DFT results

Formula	System	Method	Remark	Result
bare ruthenium(0001)	reaction Ru(dmbd)(CO)3 → C9H9O3Ru* + H* (by C-H scission; Ru(dmbd)(CO)3 = tricarbonyl(2,3-dimethylbutadiene)ruthenium) at a full inhibitor layer of ethanol (bound by EtOH → C2H5O* + ½ H2; 5.7 per nm²), 1.57 nm² cell	rev-vdW-DF2//r2SCAN+rVV10	not checked against measurements; the inhibitors move aside, over an unknown barrier	reaction energy (from the separated reactants to the adsorbed products) 0.84 eV
*N₂H₄ → *NH₂NH + *H over Mo(321)	-	RPBE//rev-vdW-DF2	not checked against measurements	reaction energy (each species adsorbed separately) -1.03 eV